Computed values

ωB97M-V//ωB97X-D3(BJ) run on the gas-phase dissociation MnCp(CO)(OH2) → MnCp(OH2) + CO (remark: not checked against measurements; a ground state's spin is unsure) finished: bond dissociation energy at 0 K = 0.75 eV
ωB97M-V//ωB97X-D3(BJ) run on gas-phase dissociation MnCp(CO)(CNMe) → MnCp(CNMe) + CO, CNMe: methyl isocyanide (remark: not checked against measurements; a ground state's spin is unsure; spin-contaminated) finished: bond dissociation energy at 0 K = 0.77 eV
CCSD(T)//ωB97X-D3(BJ) run on gas-phase dissociation Te(NHMe)(NEtMe) → Te(NHMe) + NEtMe (remark: not checked against measurements) finished: bond dissociation energy at 0 K = 1.89 eV
ωB97M-V//ωB97X-D3(BJ) run on gas-phase dissociation Cr(CO)5(SMe2) → Cr(CO)4(SMe2) + CO (remark: not checked against measurements) finished: bond dissociation energy at 0 K = 1.46 eV
CCSD(T)//ωB97X-D3(BJ) run on gas-phase dissociation InMe2(SiCl3) → InMe2 + SiCl3 (remark: not checked against measurements) finished: bond dissociation energy at 0 K = 2.85 eV
r²SCAN-D4//ωB97X-D3(BJ) run on gas-phase dissociation LaCl2(OEt) → LaCl2 + OEt (remark: not checked against measurements; a structure keeps a stray imaginary mode) finished: bond dissociation energy at 0 K = 4.72 eV
r²SCAN-D4//ωB97X-D3(BJ) run on gas-phase dissociation SeMe(NHtBu) → SeMe + NHtBu (remark: not checked against measurements) finished: bond dissociation energy at 0 K = 2.11 eV
ωB97M-V//ωB97X-D3(BJ) run on gas-phase dissociation CoCp(CO)(py) → Co(CO)(py) + Cp, py: pyridine (remark: not checked against measurements; a ground state's spin is unsure) finished: bond dissociation energy at 0 K = 2.90 eV
r²SCAN-D4//ωB97X-D3(BJ) run on gas-phase dissociation Zr(NMe2)3(SMe) → Zr(NMe2)2(SMe) + NMe2 (remark: not checked against measurements) finished: bond dissociation energy at 0 K = 3.60 eV
r²SCAN-D4//ωB97X-D3(BJ) run on gas-phase dissociation Ti(SiH3)(NMe2)3 → Ti(NMe2)3 + SiH3 (remark: not checked against measurements) finished: bond dissociation energy at 0 K = 2.46 eV
ωB97M-V//ωB97X-D3(BJ) run on gas-phase dissociation SbCl3(OMe2) → SbCl3 + Me2O (remark: not checked against measurements) finished: bond dissociation energy at 0 K = 0.40 eV
ωB97M-V//ωB97X-D3(BJ) run on gas-phase dissociation TeCl(NHtBu) → Te(NHtBu) + Cl (remark: not checked against measurements) finished: bond dissociation energy at 0 K = 2.76 eV
CCSD(T)//ωB97X-D3(BJ) run on the gas-phase dissociation SbH(NEtMe)2 → Sb(NEtMe)2 + H (remark: not checked against measurements) finished: bond dissociation energy at 0 K = 2.74 eV
PBE0-D3(BJ)//ωB97X-D3(BJ) run on gas-phase dissociation V(NtBu)Cl3 → V(NtBu)Cl2 + Cl (remark: not checked against measurements; the double hybrid and the other functionals disagree) finished: bond dissociation energy at 0 K = 3.43 eV
B2GP-PLYP-D3(BJ)//ωB97X-D3(BJ) run on gas-phase dissociation AsH(NEtMe)2 → AsH(NEtMe) + NEtMe (remark: not checked against measurements) finished: bond dissociation energy at 0 K = 2.28 eV
B2GP-PLYP-D3(BJ)//ωB97X-D3(BJ) run on gas-phase dissociation NbF5(SMe2) → NbF4(SMe2) + F (remark: not checked against measurements) finished: bond dissociation energy at 0 K = 5.38 eV